Simulation summary

GGA-PBE gives the ordered AlP0.2As0.8(100) surface (space group Imm2, no. 44) (4.0 Å film) a surface energy of 0.59 J m-2.

LDA predicts that the GaScO3(11-20) surface (space group R-3, no. 148) (7.8 Å film) (remark: doubtful: it includes the strain energy of another functional's geometry) has a surface energy of 1.64 J m-2.

SevenNet-0 (machine-learned potential) gives the (001) surface of NbGe2 (space group I4/mmm) (4.2 Å film) a surface energy of 0.84 J m-2.

r²SCAN predicts that the ZrHf2C3(10-10) surface (space group P-3m1, no. 164) (5.7 Å film) (remark: doubtful: it includes the strain energy of another functional's geometry) has a surface energy of 4.14 J m-2.

GGA-PBE gives the D023 Al3Ti(100) surface (3.9 Å film) a surface energy of 1.73 J m-2.

PET-MAD-S 1.6 (machine-learned potential) gives the (100) surface of GaSb (space group I-4m2) (8.2 Å film) a surface energy of 0.49 J m-2.

GGA-PBE gives the NiPd5(10-10) surface (space group P-3m1, no. 164) (4.8 Å film) a surface energy of 1.55 J m-2.

GGA-PBEsol gives the (11-20) surface of Ga4PAs3 (space group R3m) (4.0 Å film) (remark: doubtful: it includes the strain energy of another functional's geometry) a surface energy of 0.60 J m-2.

r²SCAN gives the W2Ta(001) surface (space group Fmmm, no. 69) (20.2 Å film) (remark: doubtful: it includes the strain energy of another functional's geometry) a surface energy of 3.49 J m-2.

WC gives the NiPtFe2(110) surface (space group Pmmm, no. 47) (4.3 Å film) (remark: doubtful: it includes the strain energy of another functional's geometry) a surface energy of 2.45 J m-2.

SevenNet-0 (machine-learned potential) gives the ordered Sn0.5Si0.5O2(110) surface (space group C2221, no. 20) (5.3 Å film) a surface energy of 0.37 J m-2.

GGA-PBEsol predicts that the ordered Hf0.5Ti0.5CuGe(100) surface (space group I4mm, no. 107) (7.4 Å film) has a surface energy of 2.25 J m-2.

SCAN predicts that the (0001) surface of dhcp Al (space group P63/mmc) (11.8 Å film) has a surface energy of 0.95 J m-2. In the lab, Al (Fm-3m) shows a mean surface energy of 1.14 J/m² (at 23-32% of melting temperature, possibly oxidized surface, void annealing).

MACE-MPA-0 (machine-learned potential) gives the TiSiC2(10-10) surface (space group P63mc, no. 186) (11.2 Å film) a surface energy of 1.91 J m-2.

MACE-MPA-0 (machine-learned potential) predicts that the Cu2SeBr(11-20) surface (space group R3m, no. 160) (7.7 Å film) has a surface energy of 0.19 J m-2.

GGA-PBEsol gives the epsilon-FeSi(001) surface (space group P213, no. 198) (6.7 Å film) (remark: doubtful: it includes the strain energy of another functional's geometry) a surface energy of 2.72 J m-2.

GGA-PBEsol predicts that the (11-20) surface of δ-WN (space group P-6m2) (10.0 Å film) (remark: doubtful: it includes the strain energy of another functional's geometry) has a surface energy of 2.06 J m-2.

GGA-PBEsol predicts that the CdBaPF(100) surface (space group P4/nmm, no. 129) (13.1 Å film) (remark: doubtful: it includes the strain energy of another functional's geometry) has a surface energy of 0.69 J m-2.

GGA-PBE predicts that the (11-20) surface of KTiSe2 (space group R3m) (5.6 Å film) (remark: doubtful: it includes the strain energy of another functional's geometry) has a surface energy of 0.22 J m-2.

r²SCAN gives the (11-20) surface of Ag (space group R-3m) (5.7 Å film) a surface energy of 1.07 J m-2. In experiments on Ag (Fm-3m), the mean surface energy is 1.14 J/m² (crystal-vapour).

LDA predicts that the CaSr2F6(11-20) surface (space group P-3m1, no. 164) (5.9 Å film) has a surface energy of 0.74 J m-2.

PBE+D3(BJ) predicts that the LiRbO(11-20) surface (space group P63/mmc, no. 194) (3.4 Å film) (remark: doubtful: it includes the strain energy of another functional's geometry) has a surface energy of 0.40 J m-2.

GGA-PBEsol gives the (11-20) surface of Sc3InN4 (space group R-3m) (4.8 Å film) a surface energy of 2.78 J m-2.

LDA predicts that the CrB-type NiZr(010) surface (15.0 Å film) (remark: doubtful: it includes the strain energy of another functional's geometry) has a surface energy of 1.87 J m-2.

r²SCAN gives the NiPdGeSi(100) surface (space group Pmn21, no. 31) (3.5 Å film) (remark: doubtful: it includes the strain energy of another functional's geometry) a surface energy of 1.25 J m-2.

MEAM (force field) predicts that the Pd2Co3(110) surface (space group I4/mmm, no. 139) (7.4 Å film) has a surface energy of 2.12 J m-2.

GGA-PBE predicts that the SnBaF6(11-20) surface (space group R-3, no. 148) (11.4 Å film) has a surface energy of 0.17 J m-2.

LDA gives the zincblende InSb(110) surface (11.4 Å film) a surface energy of 0.53 J m-2.

LDA gives the (110) surface of MoSi2-type Ti2Zn (space group I4/mmm) (10.6 Å film) (remark: doubtful: it includes the strain energy of another functional's geometry) a surface energy of 2.14 J m-2.

PET-OMAD-S (machine-learned potential) predicts that the ordered Ga0.6Al0.4As(11-20) surface (space group R3m, no. 160) (8.1 Å film) has a surface energy of 0.69 J m-2.

GGA-PBE gives the ordered GaP0.5Sb0.5(11-20) surface (space group R3m, no. 160) (8.3 Å film) a surface energy of 0.42 J m-2.

GGA-PBEsol gives the (100) surface of CaBGeP (space group P4/nmm) (6.0 Å film) a surface energy of 0.83 J m-2.